Calculated properties

Experiment gives Zr5Si3 (P63/mcm) a density of 6.04 g/cm³ (X-ray). According to r²SCAN, Mn5Si3-type Zr5Si3 has a density of 5.82 g/cm³, an energy above competing phases of 22 meV/atom, a cohesive energy of 6.17 eV/atom and a states at Fermi level of 0.37 per eV per atom.
According to r²SCAN+rVV10, CaNiSiH in Pnma, No. 62 has a volume of 14.5 Å³ per atom.